Simulation summary

Task: estimate the B3LYP-D4/C-PCM with 12 explicit outer waters result for aqueous-phase [Si(OH)4] (singlet tetrahedral complex).
Answer: average Si–OH bond length 1.636 angstrom, avg. no. of H-bonds donated to outer H₂O 4 and mean number of H-bonds accepted by the solute from the outer waters 4.3